centrosymmetric orthorhombic (Pbcn) HfO2 with Ti dopants on 37.5% of the metal sites (fully relaxed, single Hf20Ti12O64 SQS) was studied in DFT (LDA) (remark: not checked against measurements), where its pseudocubic short-axis length equals 4.751 Å, its length of the middle pseudocubic axis equals 5.026 Å and its longest edge of the pseudocubic cell equals 5.572 Å.